Q: What does r2SCAN+rVV10 give for PdSeO4 in C2/c?
A: The formation energy is -0.57 eV per atom.

Q: What does r2SCANh give for Ca23PdSn4O32 in Cmmm?
A: The calculated band gap is 2.62 eV.

Q: What does r2SCAN+rVV10 give for Th3IrTe2 in C2/m?
A: The density is 10.33 g/cm³, the energy above competing phases is -17 meV/atom, the cohesive energy is 6.57 eV/atom and the states at Fermi level is 0.44 per eV per atom.

Q: What does HSE06 hybrid DFT give for Hf7TiO16 in P-1?
A: The density is 9.48 g/cm³ and the energy above competing phases is 20 meV/atom.

Q: What does r2SCAN+rVV10 give for the (01-11) surface of Ba3Bi2MgO9 in P-3m1?
A: The surface energy is 1.22 J/m².

Task: estimate the r2SCAN meta-GGA result for Ti3Ni4Ga2 in R-3m.
Answer: density 6.98 g/cm³, energy above competing phases 110 meV/atom, cohesive energy 4.69 eV/atom and states at Fermi level 0.69 per eV per atom

Task: estimate the r2SCAN+rVV10 result for Zr2BS in P63/mmc.
Answer: shear modulus 110 GPa and Young's modulus 265 GPa

Q: What does r2SCAN meta-GGA give for the (021) surface of BiCu16Al15Se16S16 in C2?
A: The surface energy is 0.52 J/m².

Task: estimate the r2SCAN meta-GGA result for CuAl8Si7O28 in P1 (remark: the magnetic order is undecided).
Answer: largest atomic moment 1.10 μB, magnetisation 0.07 T and lead of parallel spins over the best other order 0.0 meV per magnetic atom

Q: What does r2SCAN meta-GGA give for MnIn8V7O32 in Fmm2?
A: The formation energy is -2.20 eV per atom.

Q: What does HSE06 with spin-orbit coupling give for Bi2O2Te in I4/mmm?
A: The narrowing of HSE06's band gap by spin-orbit coupling is 0.26 eV.

Q: What does DFT-LDA give for Sc4HfN4 in I4/m?
A: The surface energy of the lowest termination of the easiest face is 1.55 J/m² and the work function of the lowest termination of the easiest face is 3.00 eV.

Task: estimate the band alignment (HSE06, as a correction to r2SCAN) result for the (201) surface plane of Ca2Ge7O16 in P-4b2 (remark: about 1.2 eV more on a face of like energy).
Answer: barrier for holes from cubic SiC by HSE06 1.61 eV

Q: What does HSE06 hybrid DFT give for Li2CaSiO4 in Pmn21?
A: The calculated band gap is 6.90 eV.

Task: estimate the r2SCAN+rVV10 result for the (010) surface plane of Cd4OS3 in Pmn21.
Answer: semilocal electron affinity 5.34 eV and semilocal ionisation energy 6.45 eV

Q: What does r2SCAN meta-GGA give for Mo24AgSi7 in Im-3?
A: The shear modulus is 137 GPa and the Young's modulus is 350 GPa.

Q: What does r2SCAN+rVV10 give for ThRh3C in Pm-3m?
A: The volume is 15.1 Å³ per atom.

Task: estimate the r2SCAN meta-GGA result for Ag2HgSiSe4 in I-42m.
Answer: shear modulus 14 GPa and Young's modulus 38 GPa

Task: estimate the r2SCAN meta-GGA result for Li3YPt2 in C2/m.
Answer: formation energy -0.72 eV per atom

Q: What does r2SCAN meta-GGA give for Pd2Sn in Pnma?
A: The energy of the cheapest swap of two unlike atoms is 1.94 eV.

Task: estimate the B3LYP result for BaTa2O6 in P-31m.
Answer: net magnetic moment 0.00 μB per atom

Task: estimate the r2SCAN meta-GGA result for the (001) surface plane of Zr2Ir in Pnma (slab: large).
Answer: adsorption energy of F by r2SCAN -2.972 eV

Q: What does r2SCAN+rVV10 give for Cu2SnSeS2 in Cc?
A: The shear modulus is 27 GPa and the Young's modulus is 73 GPa.

Task: estimate the r2SCAN meta-GGA result for Cu6ScO8 in Fm-3m.
Answer: density 4.90 g/cm³, energy above competing phases 18 meV/atom, cohesive energy 4.58 eV/atom and states at Fermi level 0.10 per eV per atom